DFT results

1. ZrCoZn2 [I4/mmm]: DFT (r2SCAN) density 7.81 g/cm³, energy above competing phases 149 meV/atom, cohesive energy 3.48 eV/atom, states at Fermi level 0.43 per eV per atom
2. CaWB4 [Cmmm]: DFT (r2SCAN) density 7.02 g/cm³, energy above competing phases 51 meV/atom, cohesive energy 6.18 eV/atom, states at Fermi level 0.11 per eV per atom
3. NaLiMg3W5N10 [Pm]: DFT (r2SCAN) density 9.65 g/cm³, energy above competing phases 29 meV/atom, cohesive energy 5.68 eV/atom, states at Fermi level 0.14 per eV per atom
4. GaAl₃Sb₂As₂ [Pmn2₁]: r2SCAN+rVV10 density 4.39 g/cm³, cohesive energy 3.61 eV/atom